First-principles data

## Fe2GeO5 [P-1]
r2SCANh results
formation energy from the elements: -1.8 eV per atom

## olivine-type GeMg2S4
DD-RSH-CAM with spin-orbit coupling results
calculated E_gap: 4.3 eV

## PbCuO2 [Imma], (011) surface
DFT-r2SCAN results
E_surf: 0.7 J/m²

## Ho3Tl5 [Cmcm], (112) surface
DFT-r2SCAN results
vacuum work function: 3.9 eV